First-principles data

Co2Ni6Pt (C2/m, no. 12) by DFT-r2SCAN → N(E_F) including spin-orbit coupling 0.94 per eV per atom, cohesive energy per atom with spin-orbit coupling (SOC) 4.67 eV per atom
NbV2Au2 (I4/mmm) by DFT-r2SCAN → N(E_F) including spin-orbit coupling 0.61 per eV per atom
TiRhPt3 (C2/m, no. 12) by DFT-r2SCAN → N(E_F) including spin-orbit coupling 0.86 per eV per atom, cohesive energy per atom with spin-orbit coupling (SOC) 5.73 eV per atom
YRuIrP2 (I-4m2, no. 119) by DFT-r2SCAN → N(E_F) including spin-orbit coupling 0.32 per eV per atom, cohesive energy per atom with spin-orbit coupling (SOC) 5.73 eV per atom
Ba2CuAu3Al4 (P-4m2) by DFT-r2SCAN → N(E_F) including spin-orbit coupling 0.59 per eV per atom
YIrH5 (Immm, no. 71) by DFT-r2SCAN → N(E_F) including spin-orbit coupling 0.06 per eV per atom, cohesive energy per atom with spin-orbit coupling (SOC) 3.71 eV per atom
WMo3Te2S6 (P-6m2) by r2SCAN+rVV10 → N(E_F) including spin-orbit coupling 0.07 per eV per atom
Sc2Mg2PtCuZn2 (P-4m2, no. 115) by DFT-r2SCAN → N(E_F) including spin-orbit coupling 0.52 per eV per atom, cohesive energy per atom with spin-orbit coupling (SOC) 3.43 eV per atom
CaIr2P (I41/amd, no. 141) by DFT-r2SCAN → N(E_F) including spin-orbit coupling 0.23 per eV per atom, cohesive energy per atom with spin-orbit coupling (SOC) 5.41 eV per atom
Ti6Nb5Au (Immm) by DFT-r2SCAN → N(E_F) including spin-orbit coupling 1.38 per eV per atom
RaEuAgS3 (C2/m, no. 12) by r2SCAN+rVV10 → N(E_F) including spin-orbit coupling 0.68 per eV per atom
La3Mg3Pt2Cu (P-62m) by DFT-r2SCAN → N(E_F) including spin-orbit coupling 0.70 per eV per atom, cohesive energy per atom with spin-orbit coupling (SOC) 4.13 eV per atom
Hf6FeAl2 (P-62m, no. 189) by DFT-r2SCAN → N(E_F) including spin-orbit coupling 0.86 per eV per atom, cohesive energy per atom with spin-orbit coupling (SOC) 5.59 eV per atom
LaIrPtGa2 (P4/nmm) by DFT-r2SCAN → N(E_F) including spin-orbit coupling 0.47 per eV per atom
Sc2IO6 (P42/mnm, no. 136) by DFT-r2SCAN → N(E_F) including spin-orbit coupling 0.33 per eV per atom
Ti3BTe (P21/m, no. 11) by DFT-r2SCAN → N(E_F) including spin-orbit coupling 0.65 per eV per atom
HfZrPd (I4mm) by DFT-r2SCAN → N(E_F) including spin-orbit coupling 0.62 per eV per atom
RbLi2Au2Sb2 (R-3m, no. 166) by r2SCAN+rVV10 → N(E_F) including spin-orbit coupling 0.16 per eV per atom
Ca2Pt3Ge5 (Ibam, no. 72) by DFT-r2SCAN → N(E_F) including spin-orbit coupling 0.32 per eV per atom
VSbS2 (C2/c, no. 15) by DFT-r2SCAN → N(E_F) including spin-orbit coupling 0.36 per eV per atom
ordered Hf2.5Ti0.5In (I4/mmm, no. 139) by DFT-r2SCAN → N(E_F) including spin-orbit coupling 0.81 per eV per atom
La3Ir2Si4 (C2/m) by DFT-r2SCAN → N(E_F) including spin-orbit coupling 0.36 per eV per atom, cohesive energy per atom with spin-orbit coupling (SOC) 5.72 eV per atom
Cr3TaS8 (R-3m, no. 166) by DFT-r2SCAN → N(E_F) including spin-orbit coupling 0.54 per eV per atom, cohesive energy per atom with spin-orbit coupling (SOC) 4.34 eV per atom
Y2Au3Al6 (P-62m) by DFT-r2SCAN → N(E_F) including spin-orbit coupling 0.47 per eV per atom